## La3YNi8 in Cm
TM results
DOS within ~0.4 eV of E<sub>F</sub>: 0.660 states/eV per atom